{"formula": "Ag2CdSiTe4", "sg": "Ama2", "xc": "PET-OMat-S (machine-learned potential)", "transverse speed of sound in a polycrystal [km/s]": 1.192, "elastic Debye temperature [K]": 125.3}
{"formula": "PbCdF4", "sg": "C2/m", "case": "on the lattice of PbCuF4", "xc": "DFT (PBEsol)", "transverse speed of sound in a polycrystal [km/s]": 1.584, "elastic Debye temperature [K]": 214.3}